Simulation summary

Hf4LiCu (space group Cmmm) | PET-OMat-S (machine-learned potential) | compression modulus 86 GPa